Compound & Symmetry & Case & Method & Remark & Result \\
\hline
CuInP₂Se₆ & - & two-dimensional crystal & GGA-PBEsol & doubtful & harmonic mean of the directional hole effective masses 0.483 m_e \\
cubic MgCdGa₄O₈ & #216 & uniaxial [110] strain of -1% & GGA-PBEsol & doubtful & harmonic mean of the directional hole effective masses 1.040 m_e \\
beta-quartz SiO₂ & - & - & r²SCAN & doubtful & harmonic mean of the directional hole effective masses 2.971 m_e \\
β-MgCl₂ & - & under biaxial strain of +1% in the (0001) plane & r²SCAN & - & harmonic mean of the directional hole effective masses 1.303 m_e \\
PbGeSi2O8 & P3m1 & - & r²SCAN & doubtful & harmonic mean of the directional hole effective masses 2.788 m_e \\
monoclinic AlB₂N₂P & #8 & - & r2SCAN+D3(BJ) & doubtful & harmonic mean of the directional hole effective masses 0.513 m_e \\
delafossite AgTaN₂ & - & under biaxial strain of +1% in the (0001) plane & r²SCAN & - & harmonic mean of the directional hole effective masses 0.344 m_e; E_strained − E_unstrained 3.232 meV/atom; average in-plane normal stress (+ tensile, − compressive) 4.043 GPa \\
WSSe & Cm & +3% uniaxial strain along [010], other dimensions held & GLLB-SC & - & harmonic mean of the directional hole effective masses 0.717 m_e \\
triclinic MgCd₂ZnSe₄ & #1 & - & GGA-PBEsol & - & harmonic mean of the directional hole effective masses 0.247 m_e; energy difference ΔE with respect to the Amm2 ordered configuration 2.280 meV/atom \\
orthorhombic WO₃ & #63 & - & TPSS & doubtful & harmonic mean of the directional hole effective masses 1.621 m_e \\
orthorhombic YSc₂InN₄ & #25 & under biaxial strain of -2% in the (001) plane & r²SCAN & - & harmonic mean of the directional hole effective masses 0.476 m_e; E_strained − E_unstrained 14.03 meV/atom; average in-plane normal stress (+ tensile, − compressive) -8.839 GPa \\
monoclinic InGa₄AlN₆ & #8 & - & GGA-PBEsol & - & harmonic mean of the directional hole effective masses 0.487 m_e \\
orthorhombic Y₂TaNbO₈ & #21 & uniaxial [001] strain of +1.2% & GGA-PBE & doubtful & harmonic mean of the directional hole effective masses 2.917 m_e \\
rhombohedral Y₃AlO₆ & #146 & - & LDA & doubtful & harmonic mean of the directional hole effective masses 2.117 m_e \\
monoclinic Ga₅AlN₆ & #8 & under biaxial strain of +3% in the (100) plane & PBEsol+D3(BJ) & - & harmonic mean of the directional hole effective masses 0.406 m_e \\
rhombohedral Ga₅Al₂PAs₆ & #160 & - & RPBE & - & harmonic mean of the directional hole effective masses 0.161 m_e \\
monoclinic MgCdZn₂O₄ & #8 & - & LDA & - & harmonic mean of the directional hole effective masses 0.445 m_e \\
MgLaYO4 & I4mm & - & GGA-PBEsol & doubtful & harmonic mean of the directional hole effective masses 1.649 m_e \\
Ba3HfTi2O9 & Pmm2 & -0.8% uniaxial strain along [010] & GGA-PBE & doubtful & harmonic mean of the directional hole effective masses 1.338 m_e \\
orthorhombic Al₂AsSb & #46 & - & GGA-PBEsol & - & harmonic mean of the directional hole effective masses 0.201 m_e; energy difference ΔE with respect to the P-4m2 ordered configuration 3.361 meV/atom \\
TlReS4 & I41/amd & at 3 GPa & revTPSS & - & harmonic mean of the directional hole effective masses 0.507 m_e \\
monoclinic Cu₄In₃AlO₈ & #10 & uniaxial [001] strain of +1% & r²SCAN & doubtful & harmonic mean of the directional hole effective masses 1.561 m_e \\
tetragonal SnTi₃S₈ & #81 & - & GGA-PBEsol & doubtful & harmonic mean of the directional hole effective masses 1.706 m_e \\
rhombohedral Zr₃Hf₃N₈ & #166 & - & BLYP & - & harmonic mean of the directional hole effective masses 0.652 m_e \\
orthorhombic SrPbZr₂O₆ & #25 & - & GGA-PBE & doubtful & harmonic mean of the directional hole effective masses 1.899 m_e \\
orthorhombic SnPbZr₂O₆ & #25 & - & GGA-PBEsol & - & harmonic mean of the directional hole effective masses 0.546 m_e \\
monoclinic In₂GaAlN₄ & #8 & - & GGA-PBE & - & harmonic mean of the directional hole effective masses 0.263 m_e \\
Pb2HfTiO6 & Amm2 & - & GGA-PBE & doubtful & harmonic mean of the directional hole effective masses 0.587 m_e \\
trigonal TiSiC₂ & #156 & - & GGA-PBEsol & doubtful & harmonic mean of the directional hole effective masses 1.319 m_e \\
PtPdS₄ & - & two-dimensional crystal, +3% in-plane biaxial strain & GGA-PBEsol & - & harmonic mean of the directional hole effective masses 1.006 m_e; E_strained − E_unstrained 19.30 meV/atom; mean in-plane 2D stress (positive = tensile) 2.808 N/m \\
hexagonal GaAlN₂ & #187 & - & GGA-PBE & - & harmonic mean of the directional hole effective masses 0.416 m_e \\
GaAl2PAs2 & Cm & -2.25% biaxial strain in the (001) plane, other dimensions held & GGA-PBE & - & harmonic mean of the directional hole effective masses 0.237 m_e; E_strained − E_unstrained 12.90 meV/atom; average in-plane normal stress (+ tensile, − compressive) -4.176 GPa \\